First-principles data

Calculations on K4Fe2O5 (space group P21/c) with r2SCAN+U yield an rms displacement of K along the a axis at 298 K of 0.134 Å, a K rms displacement from equilibrium along b, ⟨u_b²⟩^(1/2), at 298 K of 0.129 Å, a √⟨u_c²⟩ of K at 298 K of 0.118 Å, an rms displacement of Fe along the a axis at 298 K of 0.090 Å, a Fe rms displacement from equilibrium along b, ⟨u_b²⟩^(1/2), at 298 K of 0.081 Å and a √⟨u_c²⟩ of Fe at 298 K of 0.078 Å.

Calculations on TlHoSe2 (space group R-3m, rhombohedral) with r2SCAN+rVV10 yield a √⟨u²⟩ per Cartesian component for Tl at 0 K of 0.045 Å, a √⟨u²⟩ per Cartesian component for Ho at 0 K of 0.035 Å and a √⟨u²⟩ per Cartesian component for Se at 0 K of 0.043 Å.